First-principles data

Within r2SCAN meta-GGA, vacancy-assisted Co migration in W [Pm-3n, no. 223] (on W's site, paired with a vacancy of W) is found to have a Bader charge of Co (in the lowest state) of -0.45 e, a magnetic moment of Co (in the lowest state) of 1.55 μB, a relaxation volume (in the lowest state) of -11.7 Å³ and a shortest Co-W distance (in the lowest state) of 2.69 Å.
Within r2SCAN+rVV10, single Co atom on freestanding 1T-SnS₂ monolayer with one S vacancy in the top S layer (where it lands from above) is found to have a Bader charge of Co of 0.44 e, a Hirshfeld moment of Co of 1.33 μB, a net spin moment of 1 μB, a shortest Co-S distance of 2.14 Å and a shortest Co-Sn distance of 2.40 Å.
Within r2SCAN meta-GGA, vacancy-assisted Co migration in AlTa₂C [P6₃/mmc, no. 194] (on Al's site, paired with a vacancy of Al) is found to have a Bader charge of Co (at the transition state) of -0.67 e, a magnetic moment of Co (at the transition state) of 1.78 μB, a relaxation volume (at the transition state) of -0.8 Å³, a shortest Co-Al distance (at the transition state) of 2.51 Å and a shortest Co-Ta distance (at the transition state) of 2.52 Å.
A surface Co atom (bonded to 7 Si, and to Cl of the adsorbate; 0.5 Å below the adsorbate-free surface's top heavy atom) beside reacted ZrCl4 (split into Cl3Zr (on Co and Si) and Cl (on Co and Si)) on adsorbate-free CoSi₂(111) cut to expose an intact Si-Co-Si sandwich layer (coverage 0.91 per nm²) was studied in r2SCAN on r2SCAN+rVV10 geometries (remark: other products may be lower), where its Bader charge of Co (ground state) equals -0.77 e and its Bader charge of Co (with the core hole, counting its charge) equals -0.53 e.
A surface Co atom (bonded to H and 9 Co, and to Si of the adsorbate; 0.1 Å above the adsorbate-free surface's top heavy atom) beside reacted SiH(NMe2)3 (split into C6H18N3Si (on Co) and H (on Co)) on bare Co(0001) slab (coverage 1.19 per nm²) was studied in r2SCAN on r2SCAN+rVV10 geometries (remark: other products may be lower), where its Bader charge of Co (ground state) equals -0.14 e, its Bader charge of Co (with the core hole, counting its charge) equals -0.19 e, its local spin moment of Co (ground state) equals 1.43 μB and its local spin moment of Co (with the core hole) equals 0.21 μB.
Within r2SCAN meta-GGA, vacancy-assisted Co migration in WC [P-6m2, no. 187] (on W's site, paired with a vacancy of W) is found to have a Bader charge of Co (in the lowest state) of 0.59 e, a magnetic moment of Co (in the lowest state) of 0.82 μB, a relaxation volume (in the lowest state) of -5.9 Å³, a shortest Co-C distance (in the lowest state) of 2.16 Å and a shortest Co-W distance (in the lowest state) of 2.79 Å.
Within r2SCAN meta-GGA, Co migration by the vacancy mechanism in TaN [P-6m2] (on N's site, paired with a vacancy of N) is found to have a Bader charge of Co (in the lowest state) of -1.37 e, a magnetic moment of Co (in the lowest state) of 0.0 μB, a relaxation volume (in the lowest state) of 9.6 Å³, a shortest Co-N distance (in the lowest state) of 2.09 Å and a shortest Co-Ta distance (in the lowest state) of 2.21 Å.
A Co dopant on an Al site in Al₂Cu [I4/mcm, no. 140] was studied in r2SCAN meta-GGA, where its Bader charge of Co equals -0.55 e, its magnetic moment of Co equals 1.49 μB, its relaxation volume equals -5.9 Å³, its shortest Co-Al distance equals 2.49 Å and its shortest Co-Cu distance equals 2.62 Å.
Within r2SCAN meta-GGA, interstitially incorporated Co in amorphous Al₂O₃ (charge 0, mean over cells) (remark: a learned potential made the glass; charge or spin leaves the guest in some cells) is found to have a Bader charge of Co (at the transition state of migration) of 0.10 e, a net spin moment (at the transition state of migration) of 1.5 μB, a distance from Co to its nearest atom (at the transition state of migration) of 2.00 Å and a strain energy of the glass (at the transition state of migration) of 2.03 eV.
Vacancy-assisted Co migration in HfN [Fm-3m, no. 225] (on Hf's site, paired with a vacancy of Hf) was studied in r2SCAN meta-GGA, where its Bader charge of Co (at the transition state) equals 0.65 e, its magnetic moment of Co (at the transition state) equals 1.78 μB, its relaxation volume (at the transition state) equals 0.8 Å³ and its shortest Co-N distance (at the transition state) equals 2.05 Å.
Vacancy-assisted Co migration in MoP [P-6m2, no. 187] (on P's site, paired with a vacancy of P) was studied in r2SCAN meta-GGA, where its Bader charge of Co (at the transition state) equals -0.15 e, its magnetic moment of Co (at the transition state) equals 1.86 μB, its relaxation volume (at the transition state) equals -1.7 Å³, its shortest Co-Mo distance (at the transition state) equals 2.52 Å and its shortest Co-P distance (at the transition state) equals 3.13 Å.
Vacancy-assisted Co migration in TaC [Fm-3m, no. 225] (on Ta's site, paired with a vacancy of Ta) was studied in r2SCAN meta-GGA, where its Bader charge of Co (in the lowest state) equals 0.82 e, its magnetic moment of Co (in the lowest state) equals 1.83 μB, its relaxation volume (in the lowest state) equals -4.1 Å³ and its shortest Co-C distance (in the lowest state) equals 2.17 Å.